Na2HgTe [Fm-3m]; PBEsol; theoretical smallest valence-to-conduction band gap at the same k-point: 0.652 eV